## the gas-phase protolysis Ta(CH3)3(OH)Cl + H2O → Ta(CH3)3(OH)2 + HCl
ωB97X-D3(BJ) results
Ta–Cl bond distance (reacting bond, first reactant): 2.36 Å
Mayer bond order of the reacting Ta-Cl bond in the first reactant: 1.05
Ta Hirshfeld charge (first reactant): 0.72 e
d(H–O) of the reacting bond in the second reactant: 0.96 Å
BO_Mayer(H–O) of the reacting bond in reactant 2: 1.00

## TS for the abstraction Ta(CH3)3Cl2 + CH3 → Ta(CH3)3Cl + CH3Cl in the gas phase, doublet pathway
ωB97X-D3(BJ) results
d(Ta–Cl) of the breaking bond: 2.37 Å
MBO(Ta–Cl) for the breaking bond: 0.92
length of the forming C–Cl bond: 2.10 Å
Mayer bond order (MBO) of the C–Cl bond being formed: 0.49